DFT results

According to DFT-LDA, trigonal Ag2 Au1 Pd1 in P-3m1 has a density of states within about 0.2 eV of the Fermi level of 0.329 states/eV per atom and a mean Fermi velocity of 6.964 10⁵ m/s. According to r2SCAN meta-GGA, tetragonal Pb1 Ru2 Y3 in P4/mmm has a density of states within about 0.2 eV of the Fermi level of 0.584 states/eV per atom. At the LAK level, monoclinic ordered Zr0.25Ti0.75Si0.75Ge0.25 in Pm (+5.4% shear deformation between [100] and [010]) shows a density of states within about 0.2 eV of the Fermi level of 0.357 states/eV per atom. At the LDA (VWN)+SOC level, tetragonal Al1 Nb1 Ni2 in P4/mmm (at the lattice parameters of NbPd2Al) shows a density of states within about 0.2 eV of the Fermi level of 0.867 states/eV per atom and a mean Fermi velocity of 3.645 10⁵ m/s. At the MS-B86bl level, tetragonal Mo1 O2 P1 Sr1 in P4/mmm (at 12 gigapascals) shows a density of states within about 0.2 eV of the Fermi level of 0.292 states/eV per atom. At the HSE06 hybrid DFT level, CoIr4Zn in P4/mmm shows a density of states within about 0.2 eV of the Fermi level of 0.523 states/eV per atom, a spin polarisation near the Fermi level of 3.11 % and a largest spin moment on one atom of 2.174 μB. At the WC level, trigonal Au1 Bi1 Pb1 in P3m1 shows a density of states within about 0.2 eV of the Fermi level of 0.441 states/eV per atom and a mean Fermi velocity of 8.667 10⁵ m/s. According to r2SCAN meta-GGA, V3Co2 in C2/c (on the lattice of Mn3Co2) has a density of states within about 0.2 eV of the Fermi level of 1.054 states/eV per atom. At the TM level, tetragonal B1 Bi1 O1 V1 in P4/nmm shows a density of states within about 0.2 eV of the Fermi level of 0.378 states/eV per atom, a spin polarisation near the Fermi level of 21.41 % and a largest spin moment on one atom of 1.721 μB. At the DFT (PBEsol) level, tetragonal Mg2 Sr1 Zn2 in I4/mmm shows a density of states within about 0.2 eV of the Fermi level of 0.586 states/eV per atom. At the r2SCAN meta-GGA level, VMo2SiN2 in P4mm shows a density of states within about 0.2 eV of the Fermi level of 0.564 states/eV per atom. At the r²SCAN+SOC level, cubic Al1 Pd3 in Pm-3m shows a density of states within about 0.2 eV of the Fermi level of 0.738 states/eV per atom. According to r2SCAN meta-GGA, orthorhombic Cu1 Mo1 Ru1 W1 in Pmm2 (at 7.5 gigapascals) has a density of states within about 0.2 eV of the Fermi level of 0.689 states/eV per atom and a mean Fermi velocity of 4.270 10⁵ m/s. According to DFT-LDA, orthorhombic Ca1 Ir1 Sn2 in Cmcm has a density of states within about 0.2 eV of the Fermi level of 0.392 states/eV per atom. According to vdW-DF3-opt2, orthorhombic As1 Ca1 F1 in Cmcm (remark: doubtful: the k-mesh, or the interpolation on it, may be too coarse) has a density of states within about 0.2 eV of the Fermi level of 0.121 states/eV per atom. At the TPSS level, Fe2ZnSi in P4/mmm (+1.5% uniaxial strain along [001]) shows a density of states within about 0.2 eV of the Fermi level of 0.880 states/eV per atom, a mean Fermi velocity of 2.813 10⁵ m/s, a spin polarisation near the Fermi level of -69.42 % and a largest spin moment on one atom of 0.781 μB. At the r²SCAN-L level, monoclinic Ag3 Sb1 Te4 in C2/m shows a density of states within about 0.2 eV of the Fermi level of 0.434 states/eV per atom. According to r2SCAN meta-GGA, auricupride (Cu3Au) has a density of states within about 0.2 eV of the Fermi level of 0.279 states/eV per atom, a shear modulus (Hill average) of 53.69 GPa, a Young's modulus (Hill average) of 145.0 GPa, an elastic constant C11 of 205.9 GPa, an elastic constant C12 of 138.9 GPa and an elastic constant C44 of 73.63 GPa. When it is measured, the C11 is 190.7 GPa (single crystal), the C12 is 135 GPa (L1_2, single crystal, 298 K) and the C44 is 66.3 GPa (single crystal). When Cu3Au (fcc, Fm-3m) is measured, the Young's modulus is 114.74 GPa (polycrystal). According to r²SCAN+D3(BJ), rhombohedral Bi3 S4 in R-3m (+1.6% (0001) biaxial strain, out-of-plane dimension fixed) has a density of states within about 0.2 eV of the Fermi level of 0.329 states/eV per atom, an energy relative to the unstrained cell of 5.176 meV/atom and a mean in-plane stress, positive in tension of 2.002 GPa. At the HSE06 hybrid DFT level, Zr3Nb3Ir2 in Pmm2 shows a density of states within about 0.2 eV of the Fermi level of 0.617 states/eV per atom. According to HSE06 hybrid DFT, cubic Ag in Pm-3n has a density of states within about 0.2 eV of the Fermi level of 0.211 states/eV per atom. At the vdW-DF-cx level, orthorhombic Ir1 Ru3 W4 in Fmm2 shows a density of states within about 0.2 eV of the Fermi level of 0.959 states/eV per atom. At the DFT (PBEsol) level, rock-salt InP in Fm-3m (+2.4% uniaxial strain along [110], other dimensions held) shows a density of states within about 0.2 eV of the Fermi level of 0.542 states/eV per atom, a mean Fermi velocity of 7.354 10⁵ m/s, an energy relative to the unstrained cell of 4.470 meV/atom and a uniaxial stress, positive in tension of 2.921 GPa. At the r²SCAN+rVV10 level, MgCu2-type ScNi2 (-1% [001] uniaxial strain) shows a density of states within about 0.2 eV of the Fermi level of 0.678 states/eV per atom, an energy relative to the unstrained cell of 0.589 meV/atom and a uniaxial stress, positive in tension of -1.389 GPa. At the r²SCAN+rVV10 level, PtIrGeSi in Pm shows a density of states within about 0.2 eV of the Fermi level of 0.139 states/eV per atom. At the HSE06 hybrid DFT level, V2PdCu in P4/mmm (+1.5% shear strain between [001] and [110]) shows a density of states within about 0.2 eV of the Fermi level of 0.598 states/eV per atom, a mean Fermi velocity of 4.268 10⁵ m/s, an energy relative to the unstrained cell of 1.056 meV/atom and a shear stress of 1.712 GPa. According to r2SCAN meta-GGA, Ti2MnPt2CuSn2 in P-4m2 (remark: doubtful) has a density of states within about 0.2 eV of the Fermi level of 0.533 states/eV per atom, a spin polarisation near the Fermi level of -46.46 %, a shear modulus (Hill average) of 36.97 GPa, a Young's modulus (Hill average) of 102.2 GPa, an elastic constant C11 of 198.1 GPa and an elastic constant C12 of 96.36 GPa. At the MS2 level, NiAs-type ZrTe shows a density of states within about 0.2 eV of the Fermi level of 0.384 states/eV per atom. At the DFT-LDA level, monoclinic Ti2 V6 Zr1 in C2/m shows a density of states within about 0.2 eV of the Fermi level of 1.607 states/eV per atom. At the DFT (PBEsol) level, hexagonal Ge2 V1 in P6222 shows a density of states within about 0.2 eV of the Fermi level of 0.638 states/eV per atom, a shear modulus (Hill average) of 114.0 GPa, a Young's modulus (Hill average) of 273.0 GPa, an elastic constant C11 of 286.5 GPa, an elastic constant C12 of 65.55 GPa and an elastic constant C13 of 71.47 GPa. At the r2SCAN meta-GGA level, TaTcIrAl in P42/mmc shows a density of states within about 0.2 eV of the Fermi level of 0.102 states/eV per atom. According to optB86b-vdW, tetragonal Nb2 Pd1 in P4/nmm has a density of states within about 0.2 eV of the Fermi level of 0.851 states/eV per atom.